Compound & Symmetry & Case & Theory & Remark & Result \\
\hline
beta-Si3N4 & - & Pd incorporated on the Si sublattice, total magnetic moment 2 μB for q = -2 and 1 μB for q = -3 & r2SCAN & other motions may carry the capture; one vibration describes it poorly; such barriers missed their lab check, and real ones can be far lower & electron capture barrier from Marcus theory (initial charge state -2) 0.03 eV \\
β-Ga2O3 & C2/m & missing O atom paired with the H interstitial, O site with Ga coordination number 3 and average bond distance 1.91 Å, supercell moment 1 μB for charge +2, 0 μB for charge +1, metastable atomic arrangement for charge +1 & DD-r2SCAN & one charge is never the lowest (negative U); the pair isn't bound at some charges; such barriers missed their lab check, and real ones can be far lower & electron capture barrier from Marcus theory (initial charge state +2) 0.25 eV \\
monoclinic ZrO2 & P21/c & Li incorporated on the Zr sublattice, total magnetic moment 0 μB for q = -1 and 1 μB for q = -2 & DD-r2SCAN & one charge is never the lowest (negative U); one vibration describes it poorly; the host also self-traps holes; from an extrapolated curve; such barriers missed their lab check, and real ones can be far lower & Marcus activation energy for hole capture by the defect in charge state -2 0.13 eV \\
low quartz (SiO2) & - & Fe interstitial, total spin moment of 3 μB in the +1 charge state and 4 μB in the 0 charge state, with a metastable structure in the 0 charge state & r2SCAN & the carrier changes its orbital on the way; from an extrapolated curve; such barriers missed their lab check, and real ones can be far lower & electron capture barrier from Marcus theory (initial charge state +1) 0.20 eV; Marcus activation energy for hole capture by the defect in charge state 0 1.15 eV \\
diamond cubic Si & - & substitutional Au atom paired with a substitutional In atom, total magnetic moment 2 μB for q = 0 and 1 μB for q = -1 & DD-r2SCAN & the spin is unsure; such barriers missed their lab check, and real ones can be far lower & electron capture barrier from Marcus theory (initial charge state 0) 0.27 eV; Marcus activation energy for hole capture by the defect in charge state -1 0.53 eV \\
monoclinic HfO2 & P21/c & interstitial Co, net spin 2 μB at charge +1 and 1 μB at charge 0, in a metastable form at charge +1 & r2SCAN & the host also self-traps holes; such barriers missed their lab check, and real ones can be far lower & Marcus activation energy for hole capture by the defect in charge state 0 1.02 eV \\
4H-SiC & P63mc & Be incorporated on the C sublattice, quasi-cubic C site, spin moment 3 μB in charge state +1 and 2 μB in charge state 0 & HSE06 & one charge is never the lowest (negative U); the same atoms are lower as another defect; the spin is unsure; such barriers missed their lab check, and real ones can be far lower & electron capture barrier from Marcus theory (initial charge state +1) 1.34 eV; height of the crossing point above the initial-state minimum in the configuration coordinate diagram, hole capture at q = 0 0.28 eV; Marcus activation energy for hole capture by the defect in charge state 0 0.24 eV \\
sinoite (Si2N2O) & - & Zn incorporated on the Si sublattice, total magnetic moment 1 μB for q = -1 and 0 μB for q = -2 & r2SCAN & such barriers missed their lab check, and real ones can be far lower & Marcus activation energy for hole capture by the defect in charge state -2 0.42 eV \\
sapphire (Al2O3) & - & Ir incorporated on the Al sublattice, total magnetic moment 2 μB for q = -2 and 1 μB for q = -3 & HSE06 & one charge is never the lowest (negative U); the spin is unsure; one vibration describes it poorly; from an extrapolated curve; such barriers missed their lab check, and real ones can be far lower & electron capture barrier from Marcus theory (initial charge state -2) 0.26 eV; Marcus activation energy for hole capture by the defect in charge state -3 1.52 eV \\
ZnGaInO4 & P2/m & N interstitial, cation-ordered cell, M = 1 μB at charge +2, M = 2 μB at charge +1, metastable structure in charge state +2 & HSE06 & one charge is never the lowest (negative U); from an extrapolated curve; such barriers missed their lab check, and real ones can be far lower & electron capture barrier from Marcus theory (initial charge state +2) 0.04 eV; height of the crossing point above the initial-state minimum in the configuration coordinate diagram, hole capture at q = +1 0.16 eV; Marcus activation energy for hole capture by the defect in charge state +1 0.15 eV \\
zinc-blende InP & F-43m & Ga incorporated on the P sublattice, total magnetic moment 3 μB for q = +1 and 2 μB for q = 0 & HSE06 & the same atoms are lower as another defect; the spin is unsure; such barriers missed their lab check, and real ones can be far lower & electron capture barrier from Marcus theory (initial charge state +1) 0.29 eV; height of the crossing point above the initial-state minimum in the configuration coordinate diagram, hole capture at q = 0 0.05 eV; Marcus activation energy for hole capture by the defect in charge state 0 0.03 eV \\
wurtzite GaN & P63mc & Ag on Ga's site, net spin 2 μB at charge 0 and 1 μB at charge -1 & r2SCAN & such barriers missed their lab check, and real ones can be far lower & electron capture barrier from Marcus theory (initial charge state 0) 0.94 eV; Marcus activation energy for hole capture by the defect in charge state -1 0.21 eV \\
zinc-blende Si0.5Ge0.5 & - & Hg incorporated on the Si sublattice, atomically ordered alloy, net magnetization 2 μB/cell (q = 0), 1 μB/cell (q = -1) & HISS & the spin is unsure; the carrier changes its orbital on the way; such barriers missed their lab check, and real ones can be far lower & electron capture barrier from Marcus theory (initial charge state 0) 1.02 eV; Marcus activation energy for hole capture by the defect in charge state -1 0.16 eV \\
wurtzite AlN & - & Ge incorporated on the N sublattice, total magnetic moment 2 μB for q = +1 and 1 μB for q = 0 & HSE06 & the carrier changes its orbital on the way; such barriers missed their lab check, and real ones can be far lower & electron capture barrier from Marcus theory (initial charge state +1) 2.00 eV; Marcus activation energy for hole capture by the defect in charge state 0 0.75 eV \\
zinc-blende GaAs & F-43m & Ru incorporated on the Ga sublattice, total magnetic moment 0 μB for q = +1 and 1 μB for q = 0 & HSE06 & such barriers missed their lab check, and real ones can be far lower & electron capture barrier from Marcus theory (initial charge state +1) 0.49 eV; height of the crossing point above the initial-state minimum in the configuration coordinate diagram, hole capture at q = 0 0.38 eV; Marcus activation energy for hole capture by the defect in charge state 0 0.28 eV \\
diamond-cubic Ge & Fd-3m & N on Ge's site next to Si on Ge's site, net spin 0 μB at charge +1 and 1 μB at charge 0 & r2SCAN & one charge would lose its carrier to a band; the carrier changes its orbital on the way; from an extrapolated curve; such barriers missed their lab check, and real ones can be far lower & Marcus activation energy for hole capture by the defect in charge state 0 0.11 eV \\